ordered Ca2In0.5Al0.5 [C2/c] by r²SCAN => electronic density of states at the Fermi level N(E_F) 0.42 per eV per atom
Ag2As2Se5 [C2/m] by r2SCAN+rVV10 => electronic density of states at the Fermi level N(E_F) 0.36 per eV per atom
Ag2Pd3Se6 [C2/m] by r²SCAN => electronic density of states at the Fermi level N(E_F) 0.46 per eV per atom
SrNiZnGa [R3m] by r²SCAN => electronic density of states at the Fermi level N(E_F) 0.46 per eV per atom
Ta2Nb5Pd2 [P-1] by r²SCAN => electronic density of states at the Fermi level N(E_F) 0.91 per eV per atom
MgZr2Co2 [Immm] by r²SCAN => electronic density of states at the Fermi level N(E_F) 0.57 per eV per atom
VW5Mo6 [Immm] by r²SCAN => electronic density of states at the Fermi level N(E_F) 0.44 per eV per atom
Ca2Ir4ZnP3 [P-4m2] by r²SCAN => electronic density of states at the Fermi level N(E_F) 0.28 per eV per atom